First-principles data

| crystal | space group | system | method | remark | result |
|---|---|---|---|---|---|
| ThBi | Pm-3m | - | r²SCAN+SOC | - | density of states within about 0.2 eV of the Fermi level 1.108 states/eV per atom; mean Fermi velocity 3.353 10⁵ m/s; shear modulus (Hill average) 27.90 GPa; Young's modulus (Hill average) 74.71 GPa; elastic constant C11 110.3 GPa; elastic constant C12 60.82 GPa |
| RuPd4Zn5 | P4/mmm, no. 123 | - | r2SCAN meta-GGA | doubtful | density of states within about 0.2 eV of the Fermi level 0.474 states/eV per atom |
| Cd3PbTe4 | Pm-3m, no. 221 | - | TM | - | density of states within about 0.2 eV of the Fermi level 0.237 states/eV per atom |
| Fe7Pd | I4/mmm, no. 139 | fixed Fe7Ni cell | N12 | - | density of states within about 0.2 eV of the Fermi level 1.187 states/eV per atom; spin polarisation near the Fermi level -2.55 %; largest spin moment on one atom 2.405 μB |
| BaCuAsF | P4/nmm, no. 129 | - | HSE06 hybrid DFT | - | density of states within about 0.2 eV of the Fermi level 0.296 states/eV per atom |
| AuAl8 | I4/mmm | - | DFT-LDA | - | density of states within about 0.2 eV of the Fermi level 0.333 states/eV per atom |
| Ba2Cu2PSbF2 | P4mm, no. 99 | fixed Ba2Cu2AsSbF2 cell | vdW-DF-cx | - | density of states within about 0.2 eV of the Fermi level 0.352 states/eV per atom |
| YbAg2P2 | P-3m1, no. 164 | - | mBEEF | - | density of states within about 0.2 eV of the Fermi level 0.570 states/eV per atom |
| Ti2Bi | I4/mmm, no. 139 | 6 GPa | TM | - | density of states within about 0.2 eV of the Fermi level 1.172 states/eV per atom |
| Pd | Fm-3m | - | WC | - | density of states within about 0.2 eV of the Fermi level 2.224 states/eV per atom; mean Fermi velocity 2.932 10⁵ m/s; energy relative to the bcc structure -50.88 meV/atom |
| Nb4W5 | I4/mmm | - | r2SCAN meta-GGA | - | density of states within about 0.2 eV of the Fermi level 0.575 states/eV per atom |
| SnZrSe2Te2 | Cm, no. 8 | -3.6% (100) biaxial strain | rev-vdW-DF2 | - | density of states within about 0.2 eV of the Fermi level 0.296 states/eV per atom; energy relative to the unstrained cell 22.61 meV/atom; mean in-plane stress, positive in tension -3.556 GPa |
| Tl2LiTiCl6 | P-3m1 | - | optB88-vdW | - | density of states within about 0.2 eV of the Fermi level 0.557 states/eV per atom; spin polarisation near the Fermi level 99.99 %; largest spin moment on one atom 0.870 μB |
| Zr3Ni2Si3Ge | Cm | - | DFT (PBEsol) | - | density of states within about 0.2 eV of the Fermi level 0.365 states/eV per atom |
| Fe3N2 | R-3c | - | DFT (PBEsol) | - | density of states within about 0.2 eV of the Fermi level 1.222 states/eV per atom; shear modulus (Hill average) 43.87 GPa; Young's modulus (Hill average) 126.0 GPa; elastic constant C11 362.3 GPa; elastic constant C12 287.5 GPa; elastic constant C13 327.6 GPa |
| ThSi2-type YSi2 | - | +3.6% (001) biaxial strain | DFT-LDA | - | density of states within about 0.2 eV of the Fermi level 0.476 states/eV per atom; mean in-plane stress, positive in tension 1.772 GPa |
| Ag2Cu3CoSn2 | Pm | at 2 GPa | r2SCAN meta-GGA | - | density of states within about 0.2 eV of the Fermi level 0.477 states/eV per atom |
| Pd5Li2Sb | I4/mmm, no. 139 | fixed Pd5Cu2Sb cell | DFT-LDA | - | density of states within about 0.2 eV of the Fermi level 0.390 states/eV per atom |
| Cs2NbBr4I2 | I4/mmm, no. 139 | - | DFT (PBEsol) | - | density of states within about 0.2 eV of the Fermi level 1.057 states/eV per atom |
| LaAu6Si2 | P4/mmm, no. 123 | +1.6% (001) biaxial strain | r²SCAN+rVV10 | - | density of states within about 0.2 eV of the Fermi level 0.363 states/eV per atom; mean in-plane stress, positive in tension 0.769 GPa |
| VCo2Pb | Fm-3m, no. 225 | - | r2SCAN meta-GGA | - | density of states within about 0.2 eV of the Fermi level 0.618 states/eV per atom; mean Fermi velocity 1.839 10⁵ m/s; spin polarisation near the Fermi level 97.44 %; largest spin moment on one atom 1.177 μB; Poisson's ratio (Hill average) 0.376; longitudinal speed of sound in a polycrystal 4.587 km/s |
| W3Au | Pm-3n, no. 223 | under uniaxial strain of +1.6% in the [111] direction | AM05 | doubtful | density of states within about 0.2 eV of the Fermi level 0.622 states/eV per atom |
| YNiIn | P-62m, no. 189 | +3% (10-10) biaxial strain | DFT (PBEsol) | - | density of states within about 0.2 eV of the Fermi level 0.800 states/eV per atom; mean in-plane stress, positive in tension 3.683 GPa |
| W3Mo2Ru5 | P4/mmm, no. 123 | fixed Nb3Mo2Ru5 cell | r2SCAN meta-GGA | - | density of states within about 0.2 eV of the Fermi level 1.030 states/eV per atom |